Simulation summary

CH2 adsorbed on Ir(111)-(2×2)-O with 0.25 ML O in fcc hollows, molecular adsorption, coverage 0.98 nm⁻² / RPBE (remark: partly dissociated, with a bond stretched by over 18%; at best metastable, as a reacted form is lower in r2SCAN+rVV10) / shortest bond from adsorbate C to surface Ir 2.03 Å